Computed values

Crystal; Symmetry; System; Method; Remark; Result; observed
monoclinic NiVBiO6; Cc, #9; -; r2SCAN+rVV10; doubtful: it includes the strain energy of another functional's geometry; E_f -1.5 eV per atom; -
rutile NbO2; -; at p = 12 GPa; DFT-PBEsol; -; calculated E_g 0.0 eV; NbO2 (I41/a) at ambient pressure: band gap 0.88 eV
rhombohedral AlIn2GaO6; R3, #146; (0001) biaxial strain, ε = -1.5%; PBE+D3(BJ); -; atomic volume 11 Å3/atom; -
trigonal ordered GaSe0.75S0.25; P3m1, #156; +2% uniaxial deformation along [1-100], cell otherwise fixed; PET-OMat-S+D3(BJ) (machine-learned potential); -; "elastic strain energy 2.750 meV/atom; uniaxial normal stress (compression negative) 1.821 GPa"; -